| crystal | symmetry | system | method | remark | result |
|---|---|---|---|---|---|
| La2Y3 (11-20) surface | No. 166 | 7.2 Å film | DFT-HSE06 | doubtful: it includes the strain energy of another functional's geometry | E_surf 0.98 J/m² |
| MgCe2Ni2 (100) surface | No. 127 | 3.7 Å film | DFT-PBEsol | - | work function φ 2.51 eV |